Calculated properties

- amorphous In-Ga oxide (In:Ga = 1:1), O atom (neighbours Ga at 1.82 Å (which has 4 O), Ga at 1.86 Å (5 O), In at 2.09 Å (5 O)), defect-free, quenched sample 6: r2SCAN ΔSCF (remark: not checked against measurements; a learned potential made the glass) E_B(O 1s) − ⟨E_B(O 1s, defect-free film)⟩ 0.45 eV
- bare anatase TiO2(101), O atom (in C9H21O3Ti; bonded to C and Ti) of the adsorbed product of the step Ti(OiPr)4 → Ti(OiPr)3* + OiPr*, coverage 0.86 per nm²: PBEsol ΔSCF on r2SCAN+rVV10 geometries (remark: not checked against measurements; the product may have lower forms) core-electron binding-energy shift of O 1s relative to O bonded to C and Ti in Ti(OiPr)4 vapour 0.91 eV
- Al2O3/Al0.25Ga0.75N(0001) stack, O atom (bonded to 2 Al at 1.82 to 1.84 Å and 1 Ga at 1.91 Å; 3.7 Å from the defect's centre; 0.9 Å into the amorphous Al2O3 from the interface at the Ga face (0001) of Al0.25Ga0.75N) at interstitial H (charge +1; 0.7 Å into the amorphous Al2O3 from the interface at the Ga face (0001) of Al0.25Ga0.75N) in a stack: r2SCAN ΔSCF on HSE06 geometries (remark: atoms' shifts narrowly missed their lab check; one small model of the interface; the glass has partly ordered; a bond of the stack has broken) defect-induced shift in the O 1s binding energy of the same atom 0.31 eV
- amorphous indium zinc oxide with an atomic In:Zn ratio of 1:2, O atom (neighbours In at 2.05 Å (which has 4 O), In at 2.20 Å (6 O), In at 2.45 Å (6 O), In at 2.49 Å (6 O); 2.19 Å from the defect) at an O vacancy (charge +2; the missing O was bonded to 2 In and 2 Zn; nearest metals In at 2.2 Å, Zn at 2.2 Å, In at 2.3 Å, Zn at 2.8 Å and Zn at 3.4 Å): LAK ΔSCF on r2SCAN geometries (remark: not checked against measurements; a learned potential made the glass; without the cell's charged background, about 0.2 eV higher per unit of positive charge) E_B(O 1s) − ⟨E_B(O 1s, defect-free film)⟩ 0.27 eV
- α-cristobalite SiO2(101) surface with 4.9 single silanol groups per nm², O atom (in CrHO3; bonded to H and Cr; accepting an H bond from O, donating an H bond to O) of the adsorbed product of the step O-CrO2Cl* + H2O → O-CrO2(OH)* + HCl (earlier: CrO2Cl2 binds at O-H and loses Cl as HCl), surface concentration Γ = 0.61 nm⁻²: HSE06 ΔSCF on r2SCAN+rVV10 geometries (remark: not checked against measurements; the product may have lower forms; less sure, as electrons probably drifted into a level that the hole pulls down) O 1s BE shift (reference: O attached to Cr in CrO2Cl2 vapor) -1.00 eV
- bare Si(111), with adatoms and rest atoms (2×2), O atom (bonded to H and C, and to Si of the surface) of intact adsorbed EtOH, coverage 0.65 per nm²: HSE06 ΔSCF on r2SCAN+rVV10 geometries (remark: not checked against measurements; the real surface's full reconstruction is left out) ΔE_B(O 1s) relative to O bonded to H and C in gas-phase EtOH 0.79 eV
- hexagonal La2O3 (space group P-3m1), Si on La's site next to Zr on La's site, charge +2, atom: O with 1 Si at 1.68 Å, 1 Zr at 2.20 Å and 2 La at 2.54 Å, 1.7 Å from the defect: PBEsol ΔSCF on r2SCAN geometries (remark: such values missed their lab check) ΔE_B(O 1s) relative to the same site in the perfect lattice 1.48 eV, O 1s core-level binding energy shift relative to the average over O sites in the perfect crystal 1.61 eV
- amorphous In-Zn oxide (In:Zn = 2:1), O atom (neighbours Zn at 1.91 Å (which has 5 O), Zn at 1.96 Å (4 O), In at 2.12 Å (5 O); 2.52 Å from the defect) at interstitial H (charge -1; as H on metal; nearest metals Zn at 1.8 Å, In at 1.9 Å, Zn at 2.3 Å, Zn at 2.9 Å and In at 3.5 Å): LAK ΔSCF on r2SCAN geometries (remark: not checked against measurements; a learned potential made the glass; usually not the lowest form at this charge; without the cell's charged background, about 0.2 eV higher per unit of positive charge) E_B(O 1s) − ⟨E_B(O 1s, defect-free film)⟩ -0.44 eV
- α-Al2O3 (space group R-3c), Ge on Al's site next to La on Al's site, charge -1, atom: O with 2 Al at 1.79 to 1.90 Å, 1 La at 2.13 Å and 1 Ge at 2.20 Å, 2.1 Å from the defect: HSE06 ΔSCF on r2SCAN geometries (remark: such values missed their lab check) E_B(O 1s) − E_B(O 1s, perfect crystal) -1.63 eV
- amorphous Al2O3 layer on beta-Ga2O3(-201), O atom (bonded to 3 Al at 1.76 to 1.83 Å; 2.9 Å from the defect's centre; 3.3 Å into the amorphous Al2O3 from the interface) at an O vacancy with added H (charge +3; 1.6 Å into the amorphous Al2O3 from the interface) in a stack: PBEsol ΔSCF on HSE06 geometries (remark: atoms' shifts narrowly missed their lab check; one small model of the interface; the glass has partly ordered; includes a wider rearrangement of the stack; atoms move off their sites; the passivant doesn't stay bonded at the defect) defect-induced shift in the O 1s binding energy of the same atom 1.14 eV, initial-state contribution to the O 1s core-level shift relative to the same atom without the defect 0.85 eV, final-state component of the O 1s CLS vs. the same atom in the defect-free cell 0.29 eV
- SiO2/4H-SiC(11-20) stack, O atom (bonded to 2 Si at 1.58 to 1.59 Å with an angle of 161°; 4.7 Å from the defect's centre; 4.9 Å into the amorphous SiO2 from the interface) at an O vacancy (charge 0; 2.0 Å into the amorphous SiO2 from the interface) in a stack: HSE06 ΔSCF (remark: atoms' shifts narrowly missed their lab check; one small model of the interface) defect-induced shift in the O 1s binding energy of the same atom 0.02 eV
- non-crystalline HfO2 layer over a non-crystalline In2O3 underlayer, O atom (bonded to 1 Hf at 2.09 Å and 3 In at 2.22 to 2.39 Å; 2.3 Å from the defect's centre; 2.1 Å into the amorphous In2O3 from the interface) at an O vacancy (charge +2; 2.6 Å into the amorphous In2O3 from the interface) in a stack: r2SCAN ΔSCF on HSE06 geometries (remark: atoms' shifts narrowly missed their lab check; one small model of the interface; includes a wider rearrangement of the stack) defect-induced shift in the O 1s binding energy of the same atom 0.32 eV